Computed values

With DD-PBE0 on HSE06 geometries, we obtain for Ni on B's site in BN (F-43m) (charge -1, spin 1, about Cs symmetry, nucleus: B with 4 N at 1.51 to 1.59 Å, 2.58 Å from the atom with the most spin, mean of 2 alike) an a_iso(¹¹B) of -1.30 MHz, a ¹¹B anisotropic hyperfine constant b (A∥ = a + 2b) of 1.18 MHz, a ¹¹B quadrupolar coupling constant CQ of -0.58 MHz and a net spin within the atom's Voronoi cell of 0.004 electrons.